First-principles data

Crystal & Symmetry & Case & Theory & Result \\
\hline
Zn$_3$CdMg$_3$O$_7$ & Cm, #8 & neutral magnesium vacancy (site 3 of 3), 28-atom supercell, referenced to the pure elements & SevenNet-0 (machine-learned potential) & defect formation enthalpy ΔH$_f$ 7.80 eV \\
m-hafnium oxide & - & magnesium at the hafnium position, 25% Mg-doped & DFT (r2SCAN) & unit-cell edge length a 5.240 Å; unit-cell edge length b 5.116 Å; cell length c 5.212 Å; mean dopant–neighbour distance over the 7 closest atoms 2.182 Å; relative variation of the volume per atom -0.480 % \\